Simulation summary

1. TiAl3-type TaGa<sub>3</sub>, under biaxial strain of +2% in the (001) plane: DFT (PBE) (remark: without LO-TO splitting) highest Γ-point phonon frequency 189 cm-1
2. orthorhombic Fe<sub>2</sub>Pt<sub>3</sub>Ni<sub>3</sub> (Pmmm, #47): MACE-MPA-0 (machine-learned potential) lowest q = 0 optical phonon frequency ν<sub>opt</sub> (minus sign if imaginary) 94.59 cm-1
3. trigonal SnReS<sub>2</sub>Se<sub>2</sub> (P3m1, #156), under biaxial strain of -1% in the (0001) plane: r2SCAN+D3(BJ) N(E) within ~0.4 eV of E<sub>F</sub> 0.407 states/eV per atom, energy difference ΔE with respect to the unstrained lattice 3.000 meV/atom, direction-averaged in-plane stress σ<sub>ip</sub> (positive for tension) -2.250 GPa
4. tetragonal RuIrSi<sub>4</sub> (P4/mmm, #123), under biaxial strain of +1% in the (110) plane: PET-OMat-S (machine-learned potential) (remark: doubtful: it relaxed to a cell whose proportions differ from the given one's by over 8%) volume 15.6 Å³/atom
5. IrCo3Si4 (R3), -2% biaxial strain in the (0001) plane: DFT (PBE) lowest q = 0 optical phonon frequency ν<sub>opt</sub> (minus sign if imaginary) 142.3 cm-1
6. Al4As3Sb (Pmm2): DFT (PBE) largest Sb–ligand distance in the first coordination shell 2.662 angstrom
7. monoclinic In<sub>5</sub>Sb<sub>4</sub>Bi (Cm, #8): PET-OMat-S (machine-learned potential) heat of formation -0.08 eV/atom
8. tetragonal Pb<sub>2</sub>SnTiO<sub>6</sub> (P4/mmm, #123): DFT (PBEsol) (remark: doubtful) electron effective mass m* 0.70 m_0